crystal & space group & system & method & remark & result \\
\hline
beta-silicon nitride & #176 & Tc on the Si site (TcSi), net magnetization 1 μB (q = +2), 2 μB (q = +1) & r2SCAN & one charge would lose its carrier to a band & mass-weighted displacement ΔQ between the charge states (+2/+1) 1.43 amu^½ Å; largest displacement of an atom between the charge states (+2/+1) 0.11 Å \\
monoclinic hafnium oxide & #14 & Si-H pair (Si(Hf)–H(i)), net magnetization 1 μB (q = 0), 0 μB (q = -1) & DD-r²SCAN & one charge is never the lowest (negative U) & mass-weighted displacement ΔQ between the charge states (0/-1) 2.74 amu^½ Å; largest displacement of an atom between the charge states (0/-1) 1.02 Å \\
wurtzite AlN & P63mc & Mg on Al's site next to a vacancy of Al, net spin 1 μB at charge +1 and 2 μB at charge 0, in a metastable form at charge 0 & HSE06 & one charge is never the lowest (negative U); the same atoms are lower as another defect; the spin is unsure; may be a broken-symmetry spin state & mass-weighted displacement ΔQ between the charge states (+1/0) 1.25 amu^½ Å; largest displacement of an atom between the charge states (+1/0) 0.15 Å \\
α-alumina & #167 & As on the O site (AsO), net magnetization 0 μB (q = +1), 1 μB (q = 0) & DD-r²SCAN & - & mass-weighted displacement ΔQ between the charge states (+1/0) 6.88 amu^½ Å; largest displacement of an atom between the charge states (+1/0) 0.69 Å \\
gallium arsenide & - & Se-H pair (Se(As)–H(i)), total magnetization (μB): 0 for q = +2, 1 for q = +1, metastable minimum for q = +1 & HISS & one charge is never the lowest (negative U); the pair isn't bound at some charges & mass-weighted displacement ΔQ between the charge states (+2/+1) 3.02 amu^½ Å; largest displacement of an atom between the charge states (+2/+1) 0.21 Å \\
gallium nitride & - & Mn-Sn pair (MnGa–SnGa), net magnetization 4 μB (q = +1), 5 μB (q = 0) & HISS & - & mass-weighted displacement ΔQ between the charge states (+1/0) 1.38 amu^½ Å; largest displacement of an atom between the charge states (+1/0) 0.17 Å \\
rutile TiO2 & P42/mnm & Re on Ti's site, net spin 0 μB at charge +3 and 1 μB at charge +2 & HISS & depends on the cell's size & mass-weighted displacement ΔQ between the charge states (+3/+2) 2.09 amu^½ Å; largest displacement of an atom between the charge states (+3/+2) 0.11 Å \\
alpha-quartz germanium dioxide & - & Mg on the Ge site (MgGe), magnetic moment 4 μB in charge state +2 and 3 μB in charge state +1, metastable configuration in charge states +2 and +1 & DD-r²SCAN & the same atoms are lower as another defect & mass-weighted displacement ΔQ between the charge states (+2/+1) 3.24 amu^½ Å; largest displacement of an atom between the charge states (+2/+1) 0.26 Å \\